Calculated properties

formula	space group	case	functional	remark	result
AlTaSe2Te2	-	2D sheet, +1.5% uniaxial strain along the shortest lattice vector	SevenNet-l3i5 (machine-learned potential)	doubtful: it relaxed to a cell whose proportions differ from the given one's by over 8%	strain energy per atom 0.905 meV/atom; 2D uniaxial stress σ (positive in tension) 0.471 N/m
TiBr4	C2/c, #15	biaxially strained by +2.4% in the (001) plane	r2SCAN+D3(BJ)	-	strain energy per atom 1.680 meV/atom; mean biaxial stress (tension positive) 0.474 GPa